Computed values

At the PBEsol level, hexagonal ScRuSi shows a compression modulus of 172 GPa.